DFT results

NbFe2Ni (P4/mmm), under 2.5 GPa by r2SCAN meta-GGA -> net spin moment 0.71 μB/atom
MnAlPb (Pnma) by HSEsol -> net spin moment 1.31 μB/atom
Gd3AlC (Pm-3m), -1.2% biaxial strain in the (001) plane by PBEsol+U -> net spin moment 4.27 μB/atom
CdHg2Mn2O5 (R3m) by DFT-LDA -> net spin moment 0.93 μB/atom
K2MnI5Br (I4mm), using the Rb2MnI5Br cell parameters by r2SCAN meta-GGA -> net spin moment 0.34 μB/atom
Y3Co2Ni (P4/mmm) by HSE06 hybrid DFT -> net spin moment 0.23 μB/atom
BaNi2Si2O7 (I4/mmm) by HISS (remark: not the ground state) -> net spin moment 0.33 μB/atom
Y6CrIn2N3 (C2/m) by SOGGA -> net spin moment 0.36 μB/atom